HSE12 gives the (110) face of TiNb (P4/mmm, #123) (t_film = 12.1 Å) a density of states within about 0.2 eV of the Fermi energy of 0.944 states/eV per atom.

r2SCAN meta-GGA gives the (110) face of TiNb2CN2 (I4/mmm, #139) (t_film = 8.7 Å) a density of states within about 0.2 eV of the Fermi energy of 0.388 states/eV per atom.

DFT (PBEsol) predicts that Ti2Mo (I4/mmm, #139) has a density of states within about 0.2 eV of the Fermi energy of 1.640 states/eV per atom and a mean Fermi speed of 2.656 10⁵ m/s.

DFT (PBEsol) gives Ti4Nb3 (I4/mmm, #139) a density of states within about 0.2 eV of the Fermi energy of 1.765 states/eV per atom, an arithmetic mean of the Voigt and Reuss shear moduli of 26.71 GPa, an E_VRH of 75.19 GPa, an elastic modulus C11 of 196.2 GPa, an elastic modulus C12 of 101.4 GPa and an elastic modulus C13 of 114.2 GPa.